DFT results

indium arsenide (InAs), neutral arsenic monovacancy (VAs), in the indium-rich limit, using a cell of 32 atoms / DFT-PBEsol / defect formation energy: 2.20 eV
Sb4S3Se3 (Pmc2_1), 2D sheet, thickness 1 layer / PBE0@PBE (remark: doubtful) / electron affinity: 3.74 eV